Computed values

NiPdO3 (R-3, #148) was studied in r2SCAN+U, where its average Bader charge of Ni equals 1.38 e, its average Bader charge of Pd equals 1.48 e and its average Bader charge of O equals -0.95 e.

Within DFT-r2SCAN, RbTl2Al3F12 (R-3m, #166) is found to have an average Bader charge of Rb of 0.91 e, an average Bader charge of Tl of 0.91 e, an average Bader charge of Al of 2.64 e and an average Bader charge of F of -0.89 e.

Within DFT-r2SCAN, La4RhPd3 (Pmm2) is found to have an average Bader charge of La of 1.35 e, an average Bader charge of Rh of -1.43 e and an average Bader charge of Pd of -1.33 e.

NaAg2Cd4 (I4/mmm, #139) was studied in DFT-r2SCAN, where its average Bader charge of Na equals 0.81 e, its average Bader charge of Ag equals -0.27 e and its average Bader charge of Cd equals -0.07 e.

Within DFT-r2SCAN, NaBa2AmO6 (Fm-3m) is found to have an average Bader charge of Na of 0.87 e, an average Bader charge of Ba of 1.63 e, an average Bader charge of Am of 2.50 e and an average Bader charge of O of -1.10 e.

Ba3Sr6Ca2 (C2/m, #12) was studied in DFT-r2SCAN, where its average Bader charge of Ba equals 0.12 e, its average Bader charge of Sr equals 0.14 e and its average Bader charge of Ca equals -0.61 e.

Within r2SCAN+rVV10, La4SbAsTe2 (P2/m, #10) is found to have an average Bader charge of La of 1.57 e, an average Bader charge of Sb of -1.70 e, an average Bader charge of As of -1.82 e and an average Bader charge of Te of -1.38 e.

Zr3IrPt2Al3 (P-62m, #189) was studied in DFT-r2SCAN, where its average Bader charge of Zr equals 1.71 e, its average Bader charge of Ir equals -4.19 e, its average Bader charge of Pt equals -3.06 e and its average Bader charge of Al equals 1.72 e.

Within r2SCAN+rVV10, Y6PdTe2 (P-62m, #189) is found to have an average Bader charge of Y of 1.08 e, an average Bader charge of Pd of -2.66 e and an average Bader charge of Te of -1.87 e.

Ir4Sn3Ge (Pm) was studied in DFT-r2SCAN, where its average Bader charge of Ir equals -0.83 e, its average Bader charge of Sn equals 0.92 e and its average Bader charge of Ge equals 0.58 e.

Within DFT-r2SCAN, Mg16ZnAl12 (Cm, #8) is found to have an average Bader charge of Mg of 1.39 e, an average Bader charge of Zn of -1.41 e and an average Bader charge of Al of -1.74 e.

Within r2SCAN+rVV10, CH6LiN5O5 (P21/c, #14) is found to have an average Bader charge of Li of 0.90 e, an average Bader charge of C of 1.46 e, an average Bader charge of O of -0.96 e, an average Bader charge of N of -0.27 e and an average Bader charge of H of 0.64 e.

Within DFT-r2SCAN, RhPt2Zn3 (P4/mmm, #123) is found to have an average Bader charge of Rh of -0.48 e, an average Bader charge of Pt of -0.67 e and an average Bader charge of Zn of 0.61 e.

Within r2SCAN+rVV10, MgZnTe2 (R3m) is found to have an average Bader charge of Mg of 1.60 e, an average Bader charge of Zn of 0.62 e and an average Bader charge of Te of -1.11 e.

Within r2SCAN+U, CuCdPu2O8 (Cmmm, #65) is found to have an average Bader charge of Cu of 1.30 e, an average Bader charge of Cd of 1.41 e, an average Bader charge of Pu of 2.71 e and an average Bader charge of O of -1.02 e.

Ag2Ga (Cmcm, #63) was studied in DFT-r2SCAN, where its average Bader charge of Ag equals -0.10 e and its average Bader charge of Ga equals 0.21 e.